{"formula": "N on O's site near the interface of Al2O3 on GaN(0001)", "case": "1.1 Å into the amorphous Al2O3 from interface 1, the Ga face, (0001), of GaN against Al2O3, at a site bonded to 2 Al + 1 Ga", "xc": "HSE06", "remark": "one site in one model; a metastable level; includes a wider rearrangement of the stack; its depth differs with its charge; this method missed its lab check; includes rebonding", "Franck–Condon (vertical) charge transition level, +2 → +1, above the GaN valence band edge [eV]": 2.36, "relaxation energy after the vertical transition from charge +2 to +1 [eV]": 1.41, "mass-weighted atomic displacement on charge capture or emission, ΔQ (+2/+1) [amu^½ Å]": 3.4}
{"formula": "a-Ga-Zn-O (cation ratio Ga:Zn = 1:5)", "case": "H atom (neighbours Zn at 1.68 Å (which has 3 O), Zn at 1.70 Å (3 O); nearest O at 2.52 and 2.62 Å) at an O vacancy with one H 3.4 Å away (charge 0; as H on metal; the missing O was bonded to 1 Ga and 3 Zn; the metals nearest to the vacant site are Ga at 1.6 Å, Zn at 1.9 Å, Zn at 2.4 Å, Zn at 2.5 Å and Zn at 3.3 Å)", "xc": "HSE06 on r2SCAN geometries", "remark": "not checked against measurements; a learned potential made the glass; the structure isn't a minimum in HSE06; this form is never the stable one in HSE06", "isotropic part of the ¹H hyperfine tensor [MHz]": 3.9, "¹H HFCC (smallest-magnitude principal component) [MHz]": 2.7, "A_mid(¹H) (hyperfine principal value of intermediate magnitude) [MHz]": 3.0, "principal value of A(¹H) with the largest magnitude [MHz]": 5.9}
{"formula": "missing gallium atom with 3 added H near the interface of amorphous SiO2 on amorphous InGaZnO4", "case": "2.6 Å into the a-InGaZnO4 from interface 1", "xc": "HSE06", "remark": "one site in one model; a metastable level; the passivant doesn't stay bonded at the defect; includes a wider rearrangement of the stack; an unsure charge correction; this method missed its lab check", "+5/+4 trap level above the valence band edge of amorphous InGaZnO4 [eV]": 1.20}
{"formula": "α-Ga2O3", "case": "K at the Ga position (K_Ga), optimal growth conditions for doping, K at -2.65 eV and Ga at -3.53 eV on a chemical-potential scale where the pure elements are 0", "xc": "r2SCAN with HSE06 band edges + a polaron self-interaction correction", "remark": "not converged with the cell's size; not checked against measurements", "energy of formation for net charge -1 with the electron chemical potential at the VBM [eV]": 7.74, "defect formation energy E^f for a mid-gap Fermi level [eV]": 5.42}